Computed values

Pb2CoPoO6 in P-1, no. 2 by r2SCAN+U → mean electron effective mass 1.40 electron masses
Ce2ThO6 in Immm, no. 71 by r2SCAN → mean electron effective mass 9.80 electron masses
Fr2KBiF6 in Fm-3m, no. 225 by r2SCAN → mean electron effective mass 1.40 electron masses
K2TlScBr6 in R3, no. 146 by r2SCAN+rVV10 → mean electron effective mass 3.00 electron masses
GdS2Br2 in P-1 by r2SCAN+rVV10 → mean electron effective mass 8.50 electron masses
RbKMn2Br6 in C2/c, no. 15 by r2SCAN+U+rVV10 → mean electron effective mass 0.52 electron masses
ZnVAs2O7 in P21/c by r2SCAN+U → mean electron effective mass 9.50 electron masses
K2MgZrMo4O16 in C2/m, no. 12 by r2SCAN → mean electron effective mass 1.80 electron masses
FrAuPaTe3 in Cmcm, no. 63 by r2SCAN+rVV10 → mean electron effective mass 7.60 electron masses
spinel Co3Se4 in Fd-3m, no. 227 by r2SCAN → mean electron effective mass 1.10 electron masses
C21H16O in P-1, no. 2 by r2SCAN+rVV10 → mean electron effective mass 5.40 electron masses
K3FeIn2O6 in C2/m, no. 12 by r2SCAN+U → mean electron effective mass 1.80 electron masses
zircon-type DyAsO4 by r2SCAN → mean electron effective mass 0.47 electron masses
BaZrO3 in I4/mcm, no. 140 by r2SCAN → mean electron effective mass 0.56 electron masses
C14H9Cl3N2 in P-1, no. 2 by r2SCAN+rVV10 → mean electron effective mass 18.00 electron masses
KReO4 in I41/a, no. 88 by r2SCAN → mean electron effective mass 3.50 electron masses
SrRhRuO6 in P312, no. 149 by r2SCAN → mean electron effective mass 1.30 electron masses
Ba2CeAlS5 in Cmc21 by r2SCAN+rVV10 → mean electron effective mass 0.60 electron masses
(NH4)2Zn2P6O18·8H2O in P-1 by r2SCAN+rVV10 → mean electron effective mass 0.51 electron masses
K4SI2 in I4/mmm, no. 139 by r2SCAN+rVV10 → mean electron effective mass 0.41 electron masses
UMoO4 in Cmmm, no. 65 by r2SCAN+U → mean electron effective mass 3.50 electron masses
EuBr2·H2O in Pnma, no. 62 by r2SCAN → mean electron effective mass 0.40 electron masses
BaGa2TeO6 in C2/c, no. 15 by r2SCAN → mean electron effective mass 2.60 electron masses
Cs3Mo2O7Br in P63/mmc, no. 194 by r2SCAN → mean electron effective mass 7.40 electron masses